HSE06 run on Sr3VO6 (Cmc21) finished: calculated least direct gap = 2.32 eV
HSE06 run on PuNiKSe3 (P2_1/m, No. 11) finished: calculated band gap = 0.00 eV
r²SCAN run on Ca2Pd3Ga4Al (P-4m2) finished: electrons per atom (filled shells, Pd 4d) = 9.3, band centre from the Fermi level (filled shells, Pd 4d) = -3.48 eV, electrons per atom (filled shells, Ga 4s) = 1.2, band centre from the Fermi level (filled shells, Ga 4s) = -6.53 eV, electrons per atom (filled shells, Ga 4p) = 2.4, band centre from the Fermi level (filled shells, Ga 4p) = -2.86 eV
r²SCAN run on GaZnAuPd (F-43m, No. 216) finished: plasma frequency = 8.42 eV, rms Fermi velocity = 12.0 ×10⁵ m/s, resistivity times mean free path = 8.37 ×10⁻¹⁶ Ω m²
r²SCAN run on PdSc3Si3 (C2/m, No. 12) (remark: metallic, and in good metals electrons carry most of the heat) finished: bulk over shear modulus = 1.64, longitudinal sound speed = 6.95 km/s, transverse sound speed = 4.03 km/s, mean sound speed = 4.48 km/s, Debye temperature = 513 K, minimum lattice thermal conductivity = 1.2 W/(m K)
r²SCAN+rVV10 run on Sn2FeF6 (P-1, No. 2), 119Sn Mössbauer spectrum finished: isomer shift against CaSnO3 or SnO2 (Sn) = 4.12 mm/s, quadrupole splitting (Sn) = 1.10 mm/s, field gradient Vzz (Sn) = -13.3 ×10²¹ V/m², field gradient's asymmetry (Sn) = 0.07
r²SCAN run on Cu3PdY4 (Pmm2, No. 25) finished: nearest neighbours (Cu–Cu) = 2.68 Å, nearest neighbours (Pd–Cu) = 2.76 Å, nearest neighbours (Y–Cu) = 2.86 Å, nearest neighbours (Y–Pd) = 2.92 Å
r²SCAN run on Al5CuNiBa (Imm2, No. 44) finished: states at the Fermi level = 0.29 per eV per atom
r²SCAN run on SnGa3Ca2 (Cm, No. 8) finished: plasma frequency = 3.60 eV, rms Fermi velocity = 5.57 ×10⁵ m/s, resistivity times mean free path = 22.3 ×10⁻¹⁶ Ω m², lowest plasma frequency = 3.11 eV, highest plasma frequency = 4.18 eV, resistivity times mean free path along best axis = 17.9 ×10⁻¹⁶ Ω m²
r²SCAN run on Hf3Ge2 (P4/mbm, No. 127) finished: electrons per atom (filled shells, Hf 5d) = 3.1, band centre from the Fermi level (filled shells, Hf 5d) = -2.00 eV, electrons per atom (filled shells, Ge 4s) = 1.2, band centre from the Fermi level (filled shells, Ge 4s) = -9.32 eV, electrons per atom (filled shells, Ge 4p) = 3.0, band centre from the Fermi level (filled shells, Ge 4p) = -3.29 eV
r²SCAN run on Zn3Pt2Sr4 (C2/m, No. 12) finished: interband ε2 (3 eV) = 5.0, interband ε2 (5 eV) = 3.7
r²SCAN+rVV10 run on TaS2 (C2/m, No. 12) finished: colour CIELAB (L*) = 73, colour CIELAB (a*) = -4, colour CIELAB (b*) = 18, colour CIELAB (C*) = 19
r²SCAN run on Na3Sc2SbSe6 (C2/m) finished: electron density of states mass = 2.2 m_e, effective density of conduction states at 300 K = 8.3e+19 per cm³, distance to the next conduction band = 0.05 eV, hole mass = 1.1 m_e, hole density of states mass = 4.1 m_e, effective density of valence states at 300 K = 2.1e+20 per cm³
r²SCAN+rVV10 run on ReK2BrCl6 (P1, No. 1) finished: distance to the next valence band of its spin = 0.00 eV
r²SCAN run on CoMn2Hf3 (Pmmm, No. 47) finished: electrons per atom (filled shells, Hf 5d) = 3.2, band centre from the Fermi level (filled shells, Hf 5d) = -2.26 eV, electrons per atom (filled shells, Mn 3d) = 5.9, band centre from the Fermi level (filled shells, Mn 3d) = -1.83 eV, electrons per atom (filled shells, Co 3d) = 7.8, band centre from the Fermi level (filled shells, Co 3d) = -2.33 eV
r²SCAN run on Ta4CS5 (C2/m, No. 12) finished: bulk modulus = 94 GPa
r²SCAN shifted to the HSE06 gap run on PdFrIO6 (P312, No. 149) finished: refractive index at 589 nm (across c) = 2.22, refractive index at 589 nm (along c) = 1.94
r²SCAN run on La2Ni3AlSi4 (P-4m2) finished: electrons per atom (filled shells, Al 3p) = 2.2, band centre from the Fermi level (filled shells, Al 3p) = -4.50 eV, electrons per atom (filled shells, Si 3p) = 3.0, band centre from the Fermi level (filled shells, Si 3p) = -3.36 eV
r²SCAN run on GaCa2Sr (Cmcm, No. 63) finished: plasma frequency = 1.39 eV, rms Fermi velocity = 2.69 ×10⁵ m/s, resistivity times mean free path = 76.0 ×10⁻¹⁶ Ω m², lowest plasma frequency = 1.24 eV, highest plasma frequency = 1.46 eV, resistivity times mean free path along best axis = 72.5 ×10⁻¹⁶ Ω m²
r²SCAN run on TaVWMo3 (P21/m) finished: states at the Fermi level per eV per atom of its element (Ta 5d) = 0.40, states at the Fermi level per eV per atom of its element (V 3d) = 0.66, states at the Fermi level per eV per atom of its element (W 5d) = 0.29, states at the Fermi level per eV per atom of its element (Mo 4d) = 0.35
r²SCAN+U run on Ni9ZnO10 (P-1, No. 2) finished: gap slope with pressure = 26.9 meV/GPa, calculated gap slope with log volume = -5.66 eV, log moment slope with log volume = 0.12, hydrostatic bulk modulus = 211 GPa
r²SCAN run on In2RuNiLa6 (R-3, No. 148) finished: plasma frequency = 2.88 eV, rms Fermi velocity = 3.51 ×10⁵ m/s, resistivity times mean free path = 22.1 ×10⁻¹⁶ Ω m², lowest plasma frequency = 2.87 eV, highest plasma frequency = 2.89 eV, resistivity times mean free path along best axis = 21.7 ×10⁻¹⁶ Ω m²
r²SCAN run on BiPbPd2 (Cm, No. 8) finished: colour CIELAB (L*) = 84, colour CIELAB (a*) = 0.00, colour CIELAB (b*) = 2, colour CIELAB (C*) = 2
HSE06 run on YSr2Te3 (C2/m, No. 12) finished: calculated band gap = 0.00 eV
r²SCAN run on Sc2Pt2Zn (Immm) finished: mean Bader basin volume (Sc) = 11.1 Å³, mean Bader basin volume (Pt) = 26.2 Å³, mean Bader basin volume (Zn) = 15.4 Å³
r²SCAN run on RhMnSrO6 (P312, No. 149) finished: shear modulus = 45.5 GPa, Young's modulus = 120 GPa, Poisson ratio = 0.31, density = 4.80 g/cm³, hydrostatic bulk modulus = 98.8 GPa, universal anisotropy index = 1.0
r²SCAN with spin–orbit coupling run on C8H12N8O5 (P-1, No. 2) finished: valence spin splitting = 0.00 meV, valence spin splitting coefficient α = 0.00 eV Å, conduction spin splitting = 0.00 meV, conduction spin splitting coefficient α = 0.00 eV Å
r²SCAN run on Ir2Mn (Pnma, No. 62) finished: largest spin moment within a sphere = 3.39 μB, mean spin splitting in the top 1 eV of filled states = 0.043 eV, mean spin splitting in the bottom 1 eV of empty states = 0.057 eV, largest spin polarisation of a current = 13 %, best other order less best altermagnet = 20 meV per magnetic atom
r²SCAN+U+rVV10 run on PdCuCl4 (C2/m, No. 12) finished: electrons per atom (filled shells, Cu 3d) = 9.3, band centre from the valence band top (filled shells, Cu 3d) = -4.13 eV, electrons per atom (filled shells, Pd 4d) = 8.8, band centre from the valence band top (filled shells, Pd 4d) = -1.63 eV, electrons per atom (filled shells, Cl 3p) = 5.4, band centre from the valence band top (filled shells, Cl 3p) = -3.03 eV
r²SCAN run on TiTl2F6 (P-3m1, No. 164) finished: mean Bader charge (Tl) = 0.92 e, mean Bader charge (Ti) = 2.53 e, mean Bader charge (F) = -0.73 e
r²SCAN run on SnIrCoTi (F-43m, No. 216) finished: bulk over shear modulus = 2.73, longitudinal sound speed = 5.05 km/s, transverse sound speed = 2.51 km/s, mean sound speed = 2.81 km/s, Debye temperature = 338 K, minimum lattice thermal conductivity = 0.91 W/(m K)
r²SCAN+rVV10 run on Ga2AuNiTe4 (I-4, No. 82) finished: mean Bader basin volume (Ni) = 16.6 Å³, mean Bader basin volume (Au) = 28.4 Å³, mean Bader basin volume (Ga) = 18.6 Å³, mean Bader basin volume (Te) = 35.1 Å³